Simulation summary

With DFT-r2SCAN, we obtain for ordered Sn0.25Ge0.5Si0.25O2 [Pm] a directionally averaged hole effective mass (harmonic mean) of 1.365 mₑ.
Calculations on a sheet of W2S3Se [Pmn21] (2 layers) with PBE+D3(BJ) yield a directionally averaged hole effective mass (harmonic mean) of 0.995 mₑ.
Calculations on SnPtSSe3 [C2/m] with GLLB-SC yield a directionally averaged hole effective mass (harmonic mean) of 0.343 mₑ.
Calculations on a sheet of AuBr [P42/ncm] (2 layers) with revTPSS (remark: doubtful) yield a directionally averaged hole effective mass (harmonic mean) of 0.386 mₑ.
With DFT-PBEsol, we obtain for Cu3In2AlO6 [C2/m] (remark: doubtful) a directionally averaged hole effective mass (harmonic mean) of 2.926 mₑ.
As measured, Se (P3221) has a hole mass of 1.4 m_e (trigonal, density-of-states). Calculations on t-Se with DFT (LDA) (remark: doubtful: the gap is so narrow that the bands may be inverted) yield a directionally averaged hole effective mass (harmonic mean) of 0.142 mₑ.
Calculations on ordered Mg0.6Zn0.4O [C2/m] with PBE+U (remark: doubtful) yield a directionally averaged hole effective mass (harmonic mean) of 1.194 mₑ.
Calculations on BiSbSe2Te [R3m] with r2SCAN+D3(BJ) yield a directionally averaged hole effective mass (harmonic mean) of 0.305 mₑ.
With DFT-PBEsol, we obtain for Zr4S5O3 [Pm] a directionally averaged hole effective mass (harmonic mean) of 0.565 mₑ.
With PBE+D3(BJ), we obtain for ordered Hf0.5Zr0.5S2 [P2_1/m] a directionally averaged hole effective mass (harmonic mean) of 0.640 mₑ.
Calculations on ZnSiN2 [P3m1] with optB88-vdW yield a directionally averaged hole effective mass (harmonic mean) of 0.673 mₑ, a Hill-averaged shear modulus G_H of 89.86 GPa, an E_VRH of 226.9 GPa, a single-crystal elastic constant C11 of 284.5 GPa and a single-crystal elastic constant C12 of 99.63 GPa.
Calculations on a 2D sheet of ordered BiSbSe1.5S0.5Te [Pm] (2L) with PBE+D3 yield a directionally averaged hole effective mass (harmonic mean) of 0.822 mₑ.